First-principles data

CsPr$_5$Ru$_9$Ir$_3$Si$_{10}$Bi$_2$ (Pmm2) by r²SCAN (remark: 4f moments left out) => net moment 0.0 μB/atom
osmium tetraphosphide (P-1) by r²SCAN+rVV10 => net moment 0.0 μB/atom
Ba$_2$ZnGaAsO$_3$ (P4/nmm) by HSE06+D3 => net moment 0.0 μB/atom
TiTa5Re10N24 (C2) by r²SCAN (remark: the magnetic order is undecided) => net moment 0.0 μB/atom